Calculated properties

Mg5PdAl (space group P4/mmm, No. 123), V_Al (q = 0), 56-atom cell | DFT-PBEsol | density of states within about 0.4 eV of the Fermi level 0.368 states/eV per atom
Ti2In (space group Cmcm, No. 63), (010) surface plane, 14.4 Å film | DFT (r2SCAN) | density of states within about 0.2 eV of the Fermi level 1.163 states/eV per atom